DFT results

anti-K2NiF4-type Bi<sub>2</sub>Ca<sub>4</sub>O, Sn<sub>Bi</sub> center by r2SCAN+rVV10 with HSE06 band edges => number of unpaired electrons in the 0 charge state 1, number of unpaired electrons in the -1 charge state 0.00
1T-PtS<sub>2</sub> (P-3m1, no. 164), F<sub>S</sub> center, growth conditions most conducive to defect formation by r2SCAN+rVV10 with HSE06 band edges => ΔE<sub>f</sub>(q = +1) with the Fermi energy at the VBM 0.69 eV, ΔE<sub>f</sub>(q = 0) with the Fermi energy at the VBM 1.15 eV, ΔE<sub>f</sub>(q = -1) with the Fermi energy at the VBM 2.45 eV
(010) orthorhombic Ta<sub>2</sub>Sr<sub>2</sub>O<sub>7</sub> surface (Cmcm, no. 63), Sr-terminated, with 2 O beneath, from the bulk band edges by hybrid DFT (HSE06) => electron affinity 2.98 eV
(001) orthorhombic LiRbBr<sub>2</sub> surface (Cmcm, no. 63), terminated by half a layer of RbLiBr, with Br beneath, from the bulk band edges by r2SCAN+rVV10 => electron affinity 0.90 eV
tetragonal GdPd<sub>2</sub>Ge<sub>2</sub>(101) (I4/mmm), outermost layer a half layer of Gd, subsurface Pd by DFT (r2SCAN) => electron work function 3.56 eV
LaY3O6 (C2), (001) surface, ending in YO2 over YO, from the bulk band edges by DFT (r2SCAN) => ionization potential 4.96 eV
orthorhombic CdNaAs (Pnma, no. 62), O<sub>As</sub> center by hybrid DFT (HSE06) => (+/0) thermodynamic transition level above the valence band edge 0.23 eV, (+/0) thermodynamic transition level below the conduction band edge 0.00 eV
(101) tetragonal Y<sub>4</sub>Si<sub>2</sub>O<sub>7</sub>S<sub>3</sub> surface (I4<sub>1</sub>/amd, no. 141), terminated by half a layer of S, with Si beneath, from the bulk band edges by hybrid DFT (HSE06) => electron affinity 2.61 eV